Calculated properties

According to r²SCAN with HSE06 band edges, substitutional antimony on the tantalum site in B-tantalum pentoxide in C2/c has a ZPL (h⁺ capture at q = -2) of 3.41 eV, an E_rel (h⁺ capture at q = -2) of 1.00 eV, a ⟨ħω⟩ (h⁺ capture, initial q = -2) of 72 meV, a lower limit of the Huang-Rhys parameter for hole capture at q = -2 of 13.9, a crossing-point barrier for nonradiative multiphonon hole capture by the center in charge state -2 of 1.44 eV and a full width at half maximum of the emission band at 300 K for hole capture at charge -2 of 0.67 eV.
According to r2SCAN, a Ga atom (neighbours O at 1.78, 1.80, 1.84 and 1.88 Å; nearest metal Ga at 3.01 Å; 2.28 Å from the defect) at an O vacancy (charge +1; the missing O was bonded to 3 Ga; nearest metals Ga at 1.5 Å, Ga at 1.8 Å, Ga at 2.3 Å, Ga at 3.2 Å and Ga at 3.3 Å) in amorphous Ga2O3 (remark: a learned potential made the glass; this form is never the stable one in HSE06) has a s-orbital spin population in the atom's PAW sphere of -0.002 electrons, an atomic p spin population (PAW sphere) of -0.004 electrons and a d spin density integrated over the atom's PAW sphere of 0.000 electrons.
According to B2GP-PLYP-D3(BJ)//ωB97X-D3(BJ), the gas-phase dissociation CH2=CMeCOOMe → CH3C(CH2)CO + OCH3 (parent molecule: methyl methacrylate) (remark: not checked against measurements) has a BDE(0 K) of 4.12 eV.
At the ωB97X-D3(BJ) level, gaseous InBr3(py) (name: tribromo(pyridine)indium) shows a centre-to-ligand In–Br distance of 2.455 Å, a R_In–N of 2.245 Å, a min ∠Br-In-Br of 116 °, a widest Br–In–Br angle of 119 °, a Br-In-N bond angle (min.) of 100 ° and a largest bromine–indium–nitrogen bond angle of 101 °.
According to RPBE//rev-vdW-DF2, the reaction ScCp3(g) + 6 Al(CH3)3(g) → Al3Sc(s) + 3 AlCp(g) + 18 CH3(g) (remark: this method missed its lab check, putting depositions too far uphill) has an electronic reaction energy ΔE_r of 32.90 eV, a free energy of reaction, ΔG_r, at 200 °C and a partial pressure of 1 bar for each gas of 22.29 eV, a free energy of reaction, ΔG_r, at 300 °C and a partial pressure of 1 bar for each gas of 20.42 eV and a free energy of reaction, ΔG_r, at 400 °C and a partial pressure of 1 bar for each gas of 18.58 eV.
According to HSE06-D3(BJ)//r²SCAN+rVV10, a neutral C atom on Ge's site in H-passivated Ge(110) (1.36 nm² simulation cell) (remark: r2SCAN+rVV10 missed its lab check) has a segregation energy, 6th atomic layer → first (top) atomic layer (negative = favourable) of -1.70 eV, an E_seg (layer 6 → layer 2), negative if favorable of -0.46 eV, a segregation energy from the 6th to the 3rd atomic layer, negative if favorable of -0.10 eV and an E(layer 4) − E(layer 6) of -0.04 eV.
According to r²SCAN+rVV10, F_Se point defect in suspended monolayer GaSe (remark: a lower bound, as the guest's own compounds aren't counted; not checked against measurements) has a formation energy of the neutral defect under Ga-rich conditions, with μ_F referenced to F2 gas of -2.15 eV and a formation energy of the neutral defect under Se-rich conditions, with μ_F referenced to F2 gas of -0.89 eV.
According to r²SCAN+rVV10, the band of the bend of CH bonded to two C (the 6th highest in wavenumber of 9 such; 3 modes per cell) at the reacting site after the step OH* + aniline → NHPh* + H2O on hydroxylated m-HfO2(-111) (2.3 terminal OH and 2.3 μ-OH per nm²) (slab model with a cell area of 1.3 nm²) (remark: such values missed their lab check in r2SCAN+rVV10; the product may have lower forms) has an intensity-weighted centroid of the harmonic frequencies of 1005 cm-1 and a harmonic wavenumber after deuteration (H → D) of 877 cm-1.
According to HSE06 ΔSCF on r²SCAN+rVV10 geometries, a C atom (in C2H6In; bonded to 3 H and In; one of 2 alike) of reacted InMe3 (split into C2H6In (on Ge) and CH3 (on Ge)) on bare Ge(100), with buckled dimers (p(2×2)) (coverage 0.78 per nm²) (remark: not checked against measurements; other products may be lower) has a C 1s core-electron binding energy shift (ΔCEBE) from C attached to 3 H and one In in gaseous Me3In of -0.91 eV.
According to harmonic transition-state theory on r²SCAN+rVV10//rev-vdW-DF2, the reaction Ta(NH3)I4* → Ta(NH2)(HI)I3* on N-terminated ε-TaN(10-11) (remark: the same calculation in rev-vdW-DF2 missed its lab check on barriers; only an estimate, as no saddle converged) has a log10(k_f/s⁻¹) at 200 °C of -7.1, a log10(k_f/s⁻¹) at 300 °C of -3.6, a log10(k_f/s⁻¹) at 400 °C of -1.0 and a log10 k_r (s⁻¹) for the reverse reaction at 300 °C of 5.6.
According to r2SCAN, a silicon–carbon divacancy in 4H-silicon carbide (C(k) and Si(k) sites, spin moment 1 μB in the -1 charge state and 0 μB in the -2 charge state, with the -2 state in a metastable geometry) has a mass-weighted displacement ΔQ between charge states -1 and -2 of 0.71 amu^½ Å and a largest atomic displacement between the -1 and -2 charge states of 0.07 Å.
According to PBEsol ΔSCF on r²SCAN+rVV10 geometries, a surface Co atom (bonded to 7 Si, and to C of the adsorbate; 0.3 Å below the adsorbate-free surface's top heavy atom) beside intact adsorbed W(CO)6 on Si-terminated bare CoSi2(111) surface (outermost trilayer Si-Co-Si) (θ = 0.91 nm⁻²) (remark: its lab check passed, but had no case like this; partly dissociated, with a bond stretched by over 18%; its calibration, in a metal, may not carry over; at best metastable, as a reacted form is lower) has a Co 2p3/2 core-electron binding energy (CEBE) from E_F on a scale anchored to one measured line of 779.09 eV.
At the RPBE level, B at the coincidence interface of Mo(110) with bcc Ta(110) (one solute atom per 0.63 nm², matched at 9:8 surface cells, rotated by 19.5°, Ta strained by 1.1% and 1.1%) (remark: the same calculation in r2SCAN missed its lab check; an idealized interface, with no sites tried inside the Ta; an atom of the conductor has entered the other material) shows an effect of solute on work of separation, per solute atom, Rice-Wang (positive = cohesion-enhancing, negative = embrittling), Mo-side fracture surface carrying the solute of -0.58 eV.
According to optB88-vdW on rev-vdW-DF2 geometries, an ordered monolayer of the carboxylic acid C5H10O2 (R-COOH → RCOO* + ½ H2, R = butyl) on pristine (110) facet of Mo (surface density 4.77 molecules per nm², 1 in each cell) (remark: not checked against measurements; noisy by about 0.05 eV) has a surface work function prior to functionalisation of 4.84 eV.
At the ωB97M-V/C-PCM//B3LYP-D4 level, the wet-chemical oxidation of the silicon–germanium bond in Si(OH)3–GeH3 (SiGe cluster model) by aqueous peracetic acid (+3 explicit H2O, 1 M etchant, 1-step oxidation, alternative to the lowest route found) (remark: this method missed its lab check; ωB97M-V's barriers for Ge and SiGe are far above those from measured etch rates) shows a maximum Gibbs energy rise from the reactants or any minimum to a later transition state at 25 °C of 108.4 kJ mol⁻¹.
At the HSE06-D3(BJ)//r²SCAN+rVV10 level, the reaction PH3 → PH2* + H* on bare (100)-oriented Si surface reconstructed into a p(2×2) pattern of tilted dimers (1.18 nm² periodic slab model) (remark: not checked against measurements) shows a reaction energy to the adsorbed products, relative to the separated reactants of -2.25 eV.